First-principles data

crystal  space group  case  functional  remark  result  experiment
Ti1 V1  P-6m2, hexagonal  -  DFT-PBE  -  near-Fermi-level density of states (DOS, window half-width ≈ 0.2 eV) 1.738 states/eV per atom; mean Fermi speed 2.477 10⁵ m/s  -
Ga1 Pb1  I-4m2, tetragonal  -  DFT-PBEsol  -  near-Fermi-level density of states (DOS, window half-width ≈ 0.2 eV) 0.597 states/eV per atom; mean Fermi speed 10.17 10⁵ m/s  -
tin triphosphide  R-3m, rhombohedral  at a pressure of 4 GPa  WC  -  near-Fermi-level density of states (DOS, window half-width ≈ 0.2 eV) 0.234 states/eV per atom  -
BaCaPd4Bi4  I4/mmm  -  DFT (r2SCAN)  -  near-Fermi-level density of states (DOS, window half-width ≈ 0.2 eV) 0.447 states/eV per atom  -
Nb1 S4 Sn1  -  2D sheet, uniaxially strained in-plane by +1.5%, normal to a shortest lattice vector  DFT-PBEsol  -  near-Fermi-level density of states (DOS, window half-width ≈ 0.2 eV) 0.449 states/eV per atom; energy relative to the unstrained structure 1.715 meV/atom; σ_2D (uniaxial, tensile positive) 1.019 N/m  -
LuYZrTa  Pmm2  -1.5% biaxial strain in the (001) plane  DFT (r2SCAN)  -  near-Fermi-level density of states (DOS, window half-width ≈ 0.2 eV) 1.043 states/eV per atom; mean Fermi speed 2.582 10⁵ m/s; energy relative to the unstrained structure 5.553 meV/atom; mean biaxial stress (tension positive) -2.106 GPa  -
AlB2-type holmium diboride  -  -2% (0001) biaxial strain  WC  doubtful  near-Fermi-level density of states (DOS, window half-width ≈ 0.2 eV) 4.492 states/eV per atom; spin polarisation near the Fermi level -91.21 %  -
ReNbTe4  P-6m2  at 4 GPa  r2SCAN+rVV10  -  near-Fermi-level density of states (DOS, window half-width ≈ 0.2 eV) 0.773 states/eV per atom  -
Ir1 Pt1 W2  Pmm2, orthorhombic  -1.5% (100) biaxial strain  DFT-PBEsol  -  near-Fermi-level density of states (DOS, window half-width ≈ 0.2 eV) 0.487 states/eV per atom; mean Fermi speed 5.148 10⁵ m/s; energy relative to the unstrained structure 15.24 meV/atom; mean biaxial stress (tension positive) -11.19 GPa  -
LaScCO  R3m  on the lattice of LaLuCO  DFT-PBEsol  doubtful  near-Fermi-level density of states (DOS, window half-width ≈ 0.2 eV) 0.143 states/eV per atom  -
HfTiGe2  Pmma  -0.75% biaxial strain in the (001) plane  LAK  -  near-Fermi-level density of states (DOS, window half-width ≈ 0.2 eV) 0.418 states/eV per atom  -
Nb1 Si4 V2 Zr1  Pmm2, orthorhombic  -  SCAN  -  near-Fermi-level density of states (DOS, window half-width ≈ 0.2 eV) 0.595 states/eV per atom  -
Au4 Ga1 Pb1  R3, rhombohedral  -  DFT-PBEsol  -  near-Fermi-level density of states (DOS, window half-width ≈ 0.2 eV) 0.371 states/eV per atom  -
Au2 Cu1 In1 Sn1  P3m1, trigonal  -4.5% (11-20) biaxial strain, out-of-plane dimension fixed  DFT (r2SCAN)  -  near-Fermi-level density of states (DOS, window half-width ≈ 0.2 eV) 0.259 states/eV per atom; energy relative to the unstrained structure 58.09 meV/atom; mean biaxial stress (tension positive) -11.91 GPa  -
Ir1 Ru3  P-6m2, hexagonal  -  DFT-PBE  -  near-Fermi-level density of states (DOS, window half-width ≈ 0.2 eV) 0.799 states/eV per atom; mean Fermi speed 5.827 10⁵ m/s  -
W3Ta3PtAg  Pmmm  -0.75% biaxial strain in the (001) plane  DFT (r2SCAN)  -  near-Fermi-level density of states (DOS, window half-width ≈ 0.2 eV) 0.741 states/eV per atom; energy relative to the unstrained structure 2.133 meV/atom; mean biaxial stress (tension positive) -2.750 GPa  -
Cr3 Si4 Ta1  R3, rhombohedral  -  DFT (r2SCAN)  -  near-Fermi-level density of states (DOS, window half-width ≈ 0.2 eV) 0.793 states/eV per atom  -
S2 Sb2 Te1  I4/mmm, tetragonal  at a pressure of 4 GPa  DFT-PBEsol  doubtful  near-Fermi-level density of states (DOS, window half-width ≈ 0.2 eV) 0.120 states/eV per atom  -
Cu2NiSn  Pm  +3% shear strain between [001] and [010]  DFT-PBE  -  near-Fermi-level density of states (DOS, window half-width ≈ 0.2 eV) 0.429 states/eV per atom  -
Ga3 S4 Sb1  I4/mmm, tetragonal  -3% (001) biaxial strain  RPBE  doubtful  near-Fermi-level density of states (DOS, window half-width ≈ 0.2 eV) 0.427 states/eV per atom  -
Rh2 Sn1 V1  I4/mmm, tetragonal  +1% (001) biaxial strain, out-of-plane dimension fixed  DFT-PBEsol  -  near-Fermi-level density of states (DOS, window half-width ≈ 0.2 eV) 0.853 states/eV per atom; mean Fermi speed 2.210 10⁵ m/s; spin polarisation near the Fermi level 68.47 %; largest local spin magnetic moment μ_spin 1.093 μB; energy relative to the unstrained structure 4.036 meV/atom; mean biaxial stress (tension positive) 4.371 GPa  -
Mo1 Nb1 Se4  Cm, monoclinic  -  DFT (LDA)  -  near-Fermi-level density of states (DOS, window half-width ≈ 0.2 eV) 0.600 states/eV per atom  -
Au2 Zr1  I4/mmm, tetragonal  -  DFT (r2SCAN)  -  near-Fermi-level density of states (DOS, window half-width ≈ 0.2 eV) 0.549 states/eV per atom; mean Fermi speed 2.571 10⁵ m/s  -
manganese monotelluride  P63/mmc, hexagonal  -  DFT-PBE  not the ground state  near-Fermi-level density of states (DOS, window half-width ≈ 0.2 eV) 0.638 states/eV per atom; mean Fermi speed 4.442 10⁵ m/s; spin polarisation near the Fermi level -3.50 %; largest local spin magnetic moment μ_spin 3.928 μB  MnTe (NiAs type, P63/mmc): ordered moment 5 μB (for Mn)
Ru3 Ta1 Ti2  P4/mmm, tetragonal  -  DFT-PBEsol  doubtful  near-Fermi-level density of states (DOS, window half-width ≈ 0.2 eV) 0.530 states/eV per atom  -
ReTe2  -  sheet  DFT-PBE  -  near-Fermi-level density of states (DOS, window half-width ≈ 0.2 eV) 0.732 states/eV per atom; average two-dimensional elastic modulus E_2D 8.08 N/m  -
C1 Ge1 Si4  Imm2, orthorhombic  uniaxial strain ∥ [100]: +3%  GFN1-xTB (tight binding)  -  near-Fermi-level density of states (DOS, window half-width ≈ 0.2 eV) 0.042 states/eV per atom; energy relative to the unstrained structure 7.564 meV/atom; applied uniaxial stress (σ > 0 for tension) 4.391 GPa  -
Mo1 Re1 S4  P-6m2, hexagonal  at a pressure of 6 GPa  DFT (LDA)  -  near-Fermi-level density of states (DOS, window half-width ≈ 0.2 eV) 0.438 states/eV per atom  -
hcp Ag  P63/mmc  started as hcp  SCC-DFTB (tight binding)  -  near-Fermi-level density of states (DOS, window half-width ≈ 0.2 eV) 0.342 states/eV per atom; mean Fermi speed 11.47 10⁵ m/s; G_Hill 17.85 GPa; polycrystalline Young's modulus (Hill) 50.73 GPa; energy relative to fcc 2.09 meV/atom; isotropic Poisson ratio (VRH) 0.421  Ag (Fm-3m): shear modulus 27 GPa (isotropic), Poisson's ratio 0.38 (bulk); Ag (fcc, Fm-3m): Young's modulus 75.8 GPa
CsCl-type CaTl  -  +2.25% shear, axes [001] and [110]  DFT (LDA)  -  near-Fermi-level density of states (DOS, window half-width ≈ 0.2 eV) 0.472 states/eV per atom; mean Fermi speed 8.987 10⁵ m/s; energy relative to the unstrained structure 1.623 meV/atom; shear component of the stress tensor 0.871 GPa  -
ordered Zr0.5Hf0.5N  P4/mmm, tetragonal  -  DFT-PBEsol  -  near-Fermi-level density of states (DOS, window half-width ≈ 0.2 eV) 0.318 states/eV per atom; mean Fermi speed 9.893 10⁵ m/s  -
Hf3Zr2N5  R-3m  -  MS2  -  near-Fermi-level density of states (DOS, window half-width ≈ 0.2 eV) 0.322 states/eV per atom  -